Calculated properties

[r2SCAN meta-GGA] CaAuGa5 (P4/mmm): density of states at the Fermi level with spin-orbit coupling = 0.36 per eV per atom
[r2SCAN meta-GGA] Hf2NiPt5 (Pbam): density of states at the Fermi level with spin-orbit coupling = 0.06 per eV per atom, atomisation energy per atom including spin-orbit effects = 6.33 eV/atom